## Langmuir–Hinshelwood step cyclo[C(C(C)(CH$_{3}$))CHCHC(C)CHCH](a) + O(a) → cyclo[C(C(C)(CH$_{3}$))CHCC(C)CHCH](a) + OH(a) over Ru(10$\bar{1}$1)
rev-vdW-DF2 results
d(C–H) at the transition state for the bond being cleaved: 1.57 Å
TS H···O distance (bond formation): 1.10 Å
TS imaginary mode frequency with a frozen slab (absolute value): 622 cm^-1
net atomic Bader charges summed over the adsorbate in the transition state: -2.02 e
E$_{ZPE}$(TS) − E$_{ZPE}$(IS): -0.11 eV

## CCHCH$_{2}$CHCCH$_{2}$CH$_{2}$CHO(ads) → CCHCH$_{2}$CHCCH$_{2}$CH$_{2}$CO(ads) + H(ads) on the Ir(111) surface
rev-vdW-DF2 results
d(C–H) at the transition state for the bond being cleaved: 1.45 Å
TS imaginary mode frequency with a frozen slab (absolute value): 582 cm^-1
net atomic Bader charges summed over the adsorbate in the transition state: -0.87 e
E$_{ZPE}$(TS) − E$_{ZPE}$(IS): -0.13 eV

## Langmuir–Hinshelwood step cyclo[CCCHCHCHCH](a) + O(a) → cyclo[CCCCHCHCH](a) + OH(a) over Rh(211)
rev-vdW-DF2 results
d(C–H) at the transition state for the bond being cleaved: 1.37 Å
TS H···O distance (bond formation): 1.26 Å
TS imaginary mode frequency with a frozen slab (absolute value): 1417 cm^-1
net atomic Bader charges summed over the adsorbate in the transition state: -1.01 e
E$_{ZPE}$(TS) − E$_{ZPE}$(IS): -0.16 eV

## CH(a) + O(a) → OH(a) + C(a) step at the molybdenum (321) surface
rev-vdW-DF2 results
d(C–H) at the transition state for the bond being cleaved: 1.47 Å
TS H···O distance (bond formation): 1.20 Å
TS imaginary mode frequency with a frozen slab (absolute value): 1461 cm^-1
net atomic Bader charges summed over the adsorbate in the transition state: -1.80 e
E$_{ZPE}$(TS) − E$_{ZPE}$(IS): -0.10 eV